Task: estimate the r2SCAN+rVV10 result for a free-standing (011) film of 8 cation layers cut from polar orthorhombic (Pca21) HfO2 (polar axis c, 1×2 cell, with 1 × (OH⁻ added on the positive face and H⁺ added on the negative face) per 74 Å² cell) (remark: not checked against measurements; sensitive to the arrangement of H; the k-mesh can miss a band edge).
Answer: IE (positive polar face) 6.20 eV, IP on the negative side of the polarization 6.58 eV and calculated bandgap energy (counting any surface states) 4.0 eV